Simulation summary

[TASK] TaAuAl [P4/nmm, #129], (001) facet, film thickness 8.7 Å: D(E) averaged from about 0.2 eV below to about 0.2 eV above E_F = 0.386 states/eV per atom
[EAM (force field)] FeCo4 [I4/m, #87], (110) facet, film thickness 13.2 Å: surface energy = 2.22 J m-2